At the r2SCAN level, the C-for-Si substitution at the coincidence interface of TiN(001) on tetragonal MoSi₂(110) (1 solute per 1.06 nm², 6:12 surface unit cell match, twist angle 1.7°, TiN strain 2.7% and -3.8%) (remark: not checked against measurements; an idealized interface, with no sites tried inside the TiN) shows a segregation energy at the most stable site, relative to a substitutional site in bulk MoSi₂ (negative = favorable segregation) of -2.22 eV.